{"formula": "diamond cubic Si", "case": "Ru at an interstitial site (Ru_{i}), charge 0, spin 1, about Td symmetry, nucleus: Si with 4 Si at 2.35 to 2.39 Å and 1 Ru at 2.74 Å, 2.74 Å from the atom with the most spin, mean of 6 alike", "xc": "HSE06", "remark": "the isotropic part lacks core polarization", "A_iso(²⁹Si) [MHz]": -0.80, "anisotropic ²⁹Si hyperfine constant b (A∥ = a + 2b) [MHz]": 0.47}